the gas-phase dissociation GeCl3(OSiH3) → GeCl3 + SiH3O; CCSD(T)//ωB97X-D3(BJ) (remark: not checked against measurements); bond cleavage energy at 0 K 4.53 eV
TaF3(OH) + F channel of gas-phase TaF4(OH) dissociation; CCSD(T)//ωB97X-D3(BJ) (remark: not checked against measurements); bond cleavage energy at 0 K 6.04 eV
gas-phase dissociation BMe2Ph → BMePh + CH3; ωB97M-V//ωB97X-D3(BJ) (remark: not checked against measurements); bond cleavage energy at 0 K 4.51 eV
gas-phase dissociation Hf(iPr)(NMe2)3 → Hf(iPr)(NMe2)2 + NMe2; ωB97M-V//ωB97X-D3(BJ) (remark: not checked against measurements); bond cleavage energy at 0 K 4.32 eV
the gas-phase dissociation La(NH2)(NMe2)2 → La(NH2)(NMe2) + NMe2; r2SCAN-D4//ωB97X-D3(BJ) (remark: not checked against measurements); bond cleavage energy at 0 K 3.23 eV
gas-phase dissociation IrCp(vtms) → Ir(vtms) + Cp, vtms: vinyltrimethylsilane; r2SCAN-D4//ωB97X-D3(BJ) (remark: not checked against measurements); bond cleavage energy at 0 K 4.15 eV
gas-phase dissociation MnCp(CO)(PH3) → MnCp(PH3) + CO; r2SCAN-D4//ωB97X-D3(BJ) (remark: not checked against measurements; a ground state's spin is unsure); bond cleavage energy at 0 K 1.79 eV
gas-phase dissociation PtHMe(cod) → PtH(cod) + CH3, cod: 1,5-cyclooctadiene; r2SCAN-D4//ωB97X-D3(BJ) (remark: not checked against measurements); bond cleavage energy at 0 K 2.90 eV
gas-phase dissociation Ge(MeCp)2 → Ge(MeCp) + MeCp; ωB97M-V//ωB97X-D3(BJ) (remark: not checked against measurements); bond cleavage energy at 0 K 2.70 eV
the gas-phase dissociation Pd(MeCp)(allyl) → Pd(MeCp) + allyl; PBE0-D3(BJ)//ωB97X-D3(BJ) (remark: not checked against measurements); bond cleavage energy at 0 K 2.96 eV
gas-phase dissociation Ti(NEt2)4 → Ti(NEt2)3 + NEt2; r2SCAN-D4//ωB97X-D3(BJ) (remark: not checked against measurements); bond cleavage energy at 0 K 3.21 eV
the gas-phase dissociation Mo(CO)5(SMe2) → Mo(CO)4(SMe2) + CO; ωB97M-V//ωB97X-D3(BJ) (remark: not checked against measurements); bond cleavage energy at 0 K 1.47 eV
gas-phase dissociation TeCl(OtBu) → TeCl + OtBu; B2GP-PLYP-D3(BJ)//ωB97X-D3(BJ) (remark: not checked against measurements); bond cleavage energy at 0 K 2.38 eV
gas-phase dissociation P(iPr)3 → P(iPr)2 + iPr; ωB97M-V//ωB97X-D3(BJ) (remark: not checked against measurements); bond cleavage energy at 0 K 2.81 eV
the gas-phase dissociation Ti(NMe2)3(O2CH) → Ti(NMe2)2(O2CH) + NMe2; ωB97M-V//ωB97X-D3(BJ) (remark: not checked against measurements); bond cleavage energy at 0 K 2.76 eV
gas-phase dissociation WCl5(OtBu) → WCl5 + OtBu; PBE0-D3(BJ)//ωB97X-D3(BJ) (remark: not checked against measurements); bond cleavage energy at 0 K 2.94 eV
gas-phase dissociation YCl2(NMe2) → YCl(NMe2) + Cl; ωB97M-V//ωB97X-D3(BJ) (remark: not checked against measurements); bond cleavage energy at 0 K 5.48 eV
gas-phase dissociation Mg(OH)(acac) → Mg(acac) + OH, acac: acetylacetonato; B2GP-PLYP-D3(BJ)//ωB97X-D3(BJ) (remark: not checked against measurements); bond cleavage energy at 0 K 4.88 eV
gas-phase dissociation Mo(CO)5(NMe3) → Mo(CO)4(NMe3) + CO; ωB97M-V//ωB97X-D3(BJ) (remark: not checked against measurements); bond cleavage energy at 0 K 1.41 eV
gas-phase dissociation FeCpEt(CO)2 → FeCp(CO)2 + C2H5; PBE0-D3(BJ)//ωB97X-D3(BJ) (remark: not checked against measurements); bond cleavage energy at 0 K 1.52 eV
gas-phase dissociation IrCp(CO)(NCMe) → IrCp(NCMe) + CO, NCMe: acetonitrile; r2SCAN-D4//ωB97X-D3(BJ) (remark: not checked against measurements); bond cleavage energy at 0 K 1.98 eV
gas-phase dissociation LaCl3(PMe3) → LaCl2(PMe3) + Cl; r2SCAN-D4//ωB97X-D3(BJ) (remark: not checked against measurements); bond cleavage energy at 0 K 5.54 eV
the gas-phase dissociation NbF4(NEtMe) → NbF4 + NEtMe; r2SCAN-D4//ωB97X-D3(BJ) (remark: not checked against measurements); bond cleavage energy at 0 K 3.07 eV
gas-phase dissociation SbH2(NHtBu) → SbH(NHtBu) + H; PBE0-D3(BJ)//ωB97X-D3(BJ) (remark: not checked against measurements); bond cleavage energy at 0 K 2.55 eV